First-principles data

crystal, case, functional, remark, principal ⁶⁹Ga hyperfine value (smallest in size) [MHz], principal ⁶⁹Ga hyperfine value (middle in size) [MHz], principal ⁶⁹Ga hyperfine value (largest in size) [MHz]
α-gallium mononitride, "Sb on the Ga site, charge +1, spin 1/2, about C3v symmetry, nucleus: Ga with 4 N at 1.93 to 1.97 Å, 5.16 Å from the atom with the most spin, mean of 3 alike", hybrid DFT (HSE06), the isotropic part lacks core polarization, -0.35, -0.59, 6.56